[PBEsol] pristine Ru(0001) slab, band of the C-C stretch of CH bonded to two C and Ru (mixed with the bend of CH bonded to two C and Ru; the 4th highest in wavenumber of 4 such; one mode per cell) at the reacting site after the step C5H5* → C5H4* + H* (earlier: Cp is adsorbed alone), cell area 1.0 nm² (remark: the product may have lower forms): mean length of the bonds involved in the stretch = 1.480 Å
[HSE06] Si substituting for C close to the interface between SiO2 and 4H-SiC(1-100), interface 2, 5.6 Å deep in SiC (4H polytype), site with Si coordination number 4 (remark: one site in one model): total spin magnetic moment (q = 0) = 0.00 μB, nearest-neighbour distance of the Si atom (Si–Si), q = 0 = 2.144 Å, intrinsic atomic orbital (IAO) partial charge of Si in charge state 0 = -0.26 e
[r²SCAN] trigonal NTa2 (P-31m), one B atom captured by the Ta monovacancy, B coordinated by 5 Ta and 2 N: partial charge on boron from Bader analysis = -1.22 e, boron atomic volume V from Bader partitioning = 12.0 Å^3
[LC-ωPBE-D3(BJ)/SMD//B3LYP-D4] Si–O bond scission of Si(OH)2–O by H3PO4 together with the H3O⁺ cation in water, cyclic Si(OH)2O(SiH2O)2 (cluster model for strained SiO2), with 3 extra water molecules treated explicitly, 1 mol L⁻¹ preassembled etchant, via an associative pathway (remark: this method missed its lab check): G(reactant complex) − G(separated reactants) at 25 °C = 30.8 kJ mol⁻¹, ΔG‡(TS1) vs. separated reactants (Si–O formation, 25 °C) = 62.2 kJ mol⁻¹, Gibbs free energy of the first intermediate (adduct) relative to the separated reactants at 25 °C = 52.0 kJ mol⁻¹, G(TS2, 2 H transfers) − G(separated reactants) at 25 °C = 63.3 kJ mol⁻¹, Gibbs free energy change from the separated reactants to the second intermediate, an adduct, at 25 °C = 54.6 kJ mol⁻¹, G(TS3) − G(separated reactants) at 25 °C for Si–O bond breaking with 2 H transfers = 64.7 kJ mol⁻¹
[HSE06 ΔSCF on r2SCAN+rVV10 geometries] hydroxylated w-ZnO(0001) with a bridging OH coverage of 5.6 nm⁻², surface Zn atom (bonded to 3 O, and to O of the adsorbate; 1.4 Å below the adsorbate-free surface's top heavy atom) beside the adsorbed product of the step OH* + EtOH → OEt* + H2O, at a coverage of 0.92/nm² (remark: the slab has an unscreened polarization field; the slab's own field lowers the top's lines by roughly 0.2 eV against the substrate's; the product may have lower forms): Zn 2p3/2 relative binding energy (substrate line set to zero) = 0.35 eV
[HSE06] polar Pca2₁ phase of Hf0.5Zr0.5O2 with 6.25 cat.% Ba and 12.5 cat.% Nb, relaxed lattice parameters and positions (zero stress), one Hf13Zr13Nb4Ba2O64 SQS, no configurational averaging (remark: not checked against measurements): tr(ε∞)/3 = 4.69
[r2SCAN+rVV10 on rescaled rev-vdW-DF2 geometries] scandium incorporated at one Al lattice site 2.3 Å beneath the Al-terminated (001) surface of CuAl2 (θ) (remark: the same calculation in rev-vdW-DF2 missed its lab check on pure metals): substitutional formation energy E_form (Sc supplied by solid scandium, Al removed to solid aluminum) = -0.59 eV, ΔE_seg (this site minus the equivalent site at 4.7 Å depth) = 0.23 eV
[LAK on r2SCAN geometries] a-Ga-Zn-O (cation ratio Ga:Zn = 1:1), O atom (bonded to 1 Ga and 2 Zn; to 2 Ga and 1 Zn without the defect; 3.69 Å from the defect) at interstitial H (charge -1; as a hydroxyl; nearest metals Ga at 2.4 Å, Zn at 2.5 Å, Zn at 2.5 Å, Ga at 2.8 Å and Ga at 3.0 Å) (remark: such values missed their lab check; a learned potential made the glass; metals trap two of the electrons): ¹⁷O quadrupolar coupling constant C_Q = -3.19 MHz
[r2SCAN ΔSCF on r2SCAN+rVV10 geometries] bare W(110), C atom (in C4H10AlO; bonded to 3 H and C; one of 2 alike) of the adsorbed product of the step AlMe2(OiPr) → AlMe(OiPr)* + Me*, coverage 0.88 per nm² (remark: not checked against measurements; the product may have lower forms): core-level C 1s binding-energy shift (relative to C bonded to 3 H and C in gaseous AlMe2(OiPr), after adding the adsorbate-free surface's work function) = -0.42 eV, initial-state part of the C 1s shift (relative to C bonded to 3 H and C in gaseous AlMe2(OiPr), after adding the adsorbate-free surface's work function) = 1.47 eV, final-state (screening) part of the C 1s shift (relative to C bonded to 3 H and C in gaseous AlMe2(OiPr), after adding the adsorbate-free surface's work function) = -1.89 eV
[LDA on r2SCAN+rVV10 geometries] a shorted capacitor of polar (Pca21) Hf0.5Zr0.5O2 (001) between Ta-ended TaN(111) electrodes, 8 cation planes thick, ordered alloy, rock-salt TaN strained to fit the film, abrupt single-domain model, polarization counted from cubic fluorite, with 1 O removed for each outermost cation at its top interface, polarized toward the top interface (remark: not checked against measurements; an electrode reconstructed; an electrode reconstructed in the reference capacitor): ΔΦBn (top interface, vs. stoichiometric interface) = -1.15 eV
[RPBE] diffusion of Ru along the Rh(111)–α-quartz SiO2(0001) coincidence boundary, SiO2 being O-terminated, surface cell ratio 13:4, misorientation 13.9°, ε1 = -1.5% and ε2 = -1.5% in SiO2 (remark: the same calculation in r2SCAN missed its lab check; an idealized interface): energy of substitutional Ru relative to the lowest-energy Ru configuration there = 0.38 eV, energy of the Ru_Rh–V_Rh pair relative to the most stable Ru state there = 0.00 eV, relative energy of the Ru interstitial or interstitialcy, referenced to the most stable Ru state there = 1.64 eV
[PBEsol ΔSCF on r2SCAN+rVV10 geometries] dried amorphous SiO2 substrate with exposed, strained silicon sites and 1.4 × 10¹⁴ free OH groups per cm², C atom (bonded to H and 2 C; one of 5 alike) of intact adsorbed aniline, at a coverage of 0.69/nm² (remark: not checked against measurements; one small patch, and a learned potential made the glass; the surface is metastable, as it has a lower form): core-level C 1s binding-energy shift relative to C bonded to H and 2 C in gaseous aniline, a mean over 5 such atoms = 0.71 eV